{"compound": "hydroxylated (-111) surface of monoclinic HfO2, with 2.3 terminal OH, 2.3 bridging OH and 2.3 H2O per nm²", "system": "etch step *Hf + *OH + HF(g) + NH3(g) → *Hf-F + H2O(g) + NH3(g) (HF turning OH into H2O, with NH3 as the proton's relay), 1.31 nm² supercell", "method": "RPBE//r2SCAN+rVV10", "remark": "not checked against measurements; a higher saddle may lie on the way; the saddle covers only a later part of the step", "barrier height measured from the initial state of the reaction path [eV]": 0.03, "transition-state energy relative to the separated reactants [eV]": -1.04}
{"compound": "non-crystalline SiO2 with 4.1 surface OH groups per square nanometer", "system": "reaction O-[C5H13O2Si]* + Hf(OtBu)4 → O-Hf(OtBu)3* + [C5H13O2Si]OtBu (Hf(OtBu)4 = tetrakis(tert-butoxo)hafnium) at a full inhibitor layer of trimethoxy(propyl)silane (bound by Si(nPr)(OMe)3 + H* → SiC5H13O2* + CH4O; 2.8 per nm²), less one molecule per cell,, surface cell area 1.45 nm²", "method": "HSE06-D3(BJ)//r2SCAN+rVV10", "remark": "not checked against measurements; an unconfirmed saddle; crowded by its periodic images; one patch of a glass that a learned potential made; the slab has a lower form", "activation barrier relative to the adsorbed state [eV]": 2.66}
{"compound": "Si(001)-(2×1):Cl with a single Ge atom directly beneath the reaction site", "system": "reaction H2(g) + Cl* → H* + HCl(g) (exchange with a surface group; the two bonds swap partners) at a surface Si atom, 2.36 nm² supercell", "method": "r2SCAN+rVV10", "remark": "not checked against measurements", "E_a from the adsorbed state [eV]": 2.01, "transition-state energy relative to the separated reactants [eV]": 1.98, "reverse activation energy from the adsorbed products [eV]": 1.34}
{"compound": "Si(100)-(2×1), with one H on each dimer atom", "system": "etch step (*Si)2(*SiH)SiF + HF(g) + NH3(g) → (*Si)(*SiH)SiF2 + *SiH + NH3(g) (HF breaking the Si-Si back bond, with NH3 as the proton's relay), 1.18 nm² cell", "method": "RPBE//r2SCAN+rVV10", "remark": "r2SCAN+rVV10 missed its lab check on barriers", "E_a from the adsorbed state [eV]": 0.93, "transition-state energy relative to the separated reactants [eV]": 0.78, "reverse activation energy from the adsorbed products [eV]": 0.91}
{"compound": "H-terminated 4H-SiC(000-1)", "system": "reaction AlCH3(g) + H* → AlH(CH3)* (insertion in a surface bond) at a surface C atom, 0.98 nm² supercell", "method": "ωB97M-V//r2SCAN+rVV10", "remark": "not checked against measurements", "E_a from the adsorbed state [eV]": 2.09, "transition-state energy relative to the separated reactants [eV]": 1.80, "reverse reaction barrier [eV]": 3.49, "maximum uphill energy along the reaction pathway, from any state to any later one [eV]": 2.09}
{"compound": "β-Si3N4(0001) slab capped with 6.0 NH2/nm² and 6.0 NH/nm²", "system": "etch step (*N)ZrF3 + HF(g) → *NH + ZrF4(g) (HF breaking the last Zr-N back bond; once the site has reacted with 2 HF; Zr in place of the reacting Si atom; the site also has a dative bond to *NH2), cell area 1.50 nm²", "method": "RPBE//r2SCAN+rVV10", "remark": "r2SCAN+rVV10 missed its lab check on barriers; a lower adsorbed state, with the proton already passed, may exist", "E_a (from the adsorbed state) [eV]": 0.91}
{"compound": "biaxially strained (−1.5%) clean Ge(001)-(2×1)", "system": "reaction BH3(g) → BH2* + H* (dissociative adsorption) at the two atoms of one dimer (bare Ge and bare Ge), 2.48 nm² supercell", "method": "r2SCAN+rVV10", "remark": "this method missed its lab check on barriers", "E_a from the adsorbed state [eV]": 0.13, "transition-state energy relative to the separated reactants [eV]": -1.33}
{"compound": "AlN(0001) with 3/4 ML NH2 and 1/4 ML NH3 on the top-layer Al atoms", "system": "reaction NH2* + aniline → NHPh* + NH3, surface cell area 1.00 nm²", "method": "r2SCAN+rVV10", "remark": "this method missed its lab check on barriers; a higher saddle may lie on the way; the polar slab has an unscreened field; the saddle may be that of another motion", "activation barrier relative to the adsorbed state [eV]": 1.91, "transition-state energy relative to the separated reactants [eV]": 1.25}
{"compound": "GaN(10-10) with all outermost Ga and N atoms singly capped by F and H respectively", "system": "etch step *NH + HBr(g) → Br (on 1 Ga) + *NH-H (HBr splitting its H-Br bond), cell area 0.99 nm²", "method": "RPBE//r2SCAN+rVV10", "remark": "not checked against measurements", "E_a (from the adsorbed state) [eV]": 2.14, "transition-state energy relative to the separated reactants [eV]": 2.14, "activation energy of the reverse reaction [eV]": 0.51}
{"compound": "clean TiN(100) surface", "system": "reaction benzaldehyde → C7H5O* + H* (by C-H scission, on the surface's metal atoms), surface cell area 1.16 nm²", "method": "r2SCAN+rVV10", "remark": "this method missed its lab check on barriers", "activation barrier relative to the adsorbed state [eV]": 1.93, "transition-state energy relative to the separated reactants [eV]": -0.41}
{"compound": "InP (001) (2x4 mixed-dimer reconstruction, otherwise clean)", "system": "reaction Cl* + H* → HCl(g) (recombinative desorption) at the two atoms of one dimer (In-Cl and P-H), 2.77 nm² supercell", "method": "ωB97M-V//r2SCAN+rVV10", "remark": "r2SCAN+rVV10 missed its lab check on barriers; no saddle was found", "activation energy [eV]": 1.61}
{"compound": "clean Mo(110)", "system": "reaction Ru(dmpd)2 → C14H21Ru* + H* (by C-H scission; Ru(dmpd)2 = bis(2,4-dimethylpentadienyl)ruthenium), surface cell area 1.12 nm²", "method": "r2SCAN+rVV10", "remark": "this method missed its lab check on barriers; the adsorbed molecule has a nearly broken bond", "activation barrier relative to the adsorbed state [eV]": 0.30}